{"formula": "Ni6Ge2B", "sg": "P-62m", "xc": "r²SCAN", "net magnetic moment [μB/atom]": 0.0}
{"formula": "trigonal TiTa3N2Cl", "sg": "P-3m1, trigonal", "xc": "GGA-PBE", "net magnetic moment [μB/atom]": 0.0}
{"formula": "cubic Tl2HgBr4", "sg": "Fd-3m, cubic", "xc": "r2SCAN+rVV10", "net magnetic moment [μB/atom]": 0.0}
{"formula": "tetragonal LiBO2", "xc": "r2SCAN+D4", "net magnetic moment [μB/atom]": 0.0}
{"formula": "rhombohedral LiPdF3", "sg": "R3c, rhombohedral", "xc": "BEEF-vdW", "net magnetic moment [μB/atom]": 0.0}
{"formula": "monoclinic Tl4CdF6", "sg": "C2/m, monoclinic", "xc": "HSEsol", "net magnetic moment [μB/atom]": 0.0}
{"formula": "monoclinic Ti2NbMo2Sb4", "sg": "C2/m, monoclinic", "xc": "r²SCAN", "net magnetic moment [μB/atom]": 0.0}
{"formula": "trigonal Y2CH2", "sg": "P-3m1, trigonal", "xc": "GGA-PBE", "net magnetic moment [μB/atom]": 0.0}
{"formula": "ErAlSi", "sg": "Cmcm", "xc": "r²SCAN", "remark": "4f moments left out", "net magnetic moment [μB/atom]": 0.0}
{"formula": "hexagonal V3O7", "sg": "P63/m, hexagonal", "xc": "PBE+U", "remark": "the magnetic order is undecided", "net magnetic moment [μB/atom]": 0.1}
{"formula": "Mg3SbAs", "sg": "I212121", "xc": "r2SCAN+rVV10", "net magnetic moment [μB/atom]": 0.0}
{"formula": "hexagonal Ce2ReIr3", "sg": "P63/mmc, hexagonal", "xc": "GGA-PBE", "net magnetic moment [μB/atom]": 0.0}
{"formula": "orthorhombic BaSrRu2O6", "sg": "Pmma, orthorhombic", "xc": "r²SCAN", "net magnetic moment [μB/atom]": 0.4}
{"formula": "hexagonal LaPtCu", "sg": "P63/mmc, hexagonal", "xc": "GGA-PBEsol", "net magnetic moment [μB/atom]": 0.0}
{"formula": "K3Y(BO3)2", "sg": "Pnnm", "xc": "r²SCAN", "net magnetic moment [μB/atom]": 0.0}
{"formula": "monoclinic Ni2O3", "sg": "C2/m, monoclinic", "xc": "r2SCAN+U", "net magnetic moment [μB/atom]": 0.6}
{"formula": "monoclinic Rb2K2V4O11", "sg": "C2, monoclinic", "xc": "r2SCAN+U", "remark": "the magnetic order is undecided", "net magnetic moment [μB/atom]": 0.1}
{"formula": "monoclinic Tl2Ag2TeS", "sg": "Pm, monoclinic", "xc": "r2SCAN+rVV10", "net magnetic moment [μB/atom]": 0.0}
{"formula": "orthorhombic CeGdNiCu", "sg": "Amm2, orthorhombic", "xc": "r²SCAN", "net magnetic moment [μB/atom]": 2.2}
{"formula": "orthorhombic ScSbO4", "sg": "Cmmm, orthorhombic", "xc": "r²SCAN", "net magnetic moment [μB/atom]": 0.0}
{"formula": "fergusonite LuNbO4", "sg": "C2/c", "xc": "r²SCAN", "net magnetic moment [μB/atom]": 0.0}
{"formula": "rhombohedral BaSnS2", "sg": "R-3m, rhombohedral", "xc": "r2SCAN+rVV10", "net magnetic moment [μB/atom]": 0.0}
{"formula": "tetragonal CrAlSi2", "sg": "P42/mnm, tetragonal", "xc": "r²SCAN", "net magnetic moment [μB/atom]": 0.0}
{"formula": "tetragonal Th2Ni2In", "sg": "P4/mbm, tetragonal", "xc": "r²SCAN", "net magnetic moment [μB/atom]": 0.0}
{"formula": "tetragonal BaPd2SbF", "sg": "P4/nmm, tetragonal", "xc": "r2SCAN+rVV10", "net magnetic moment [μB/atom]": 0.0}
{"formula": "HCl phase III", "xc": "r2SCAN+rVV10", "net magnetic moment [μB/atom]": 0.0}
{"formula": "hexagonal URh3Be2", "sg": "P6/mmm, hexagonal", "xc": "GGA-PBE", "net magnetic moment [μB/atom]": 0.3}
{"formula": "orthorhombic SrMgF4", "sg": "Cmc21, orthorhombic", "xc": "HSE06", "net magnetic moment [μB/atom]": 0.0}
{"formula": "tetragonal Na2YbHfF8", "sg": "I-4, tetragonal", "xc": "r²SCAN", "net magnetic moment [μB/atom]": 0.0}
{"formula": "orthorhombic FeF2", "sg": "Pbcn, orthorhombic", "observed": "FeF2 (amorphous): saturation moment per atom = 1.3 μB (film, approximate; saturated at high field, below 21 K, magnetization)", "xc": "GGA-PBE", "net magnetic moment [μB/atom]": 0.0}
{"formula": "hexagonal Ba5Re3O15Cl", "sg": "P63cm, hexagonal", "xc": "r²SCAN", "net magnetic moment [μB/atom]": 0.0}
{"formula": "monoclinic KBa2IO6", "sg": "P21/c, monoclinic", "xc": "r²SCAN", "net magnetic moment [μB/atom]": 0.0}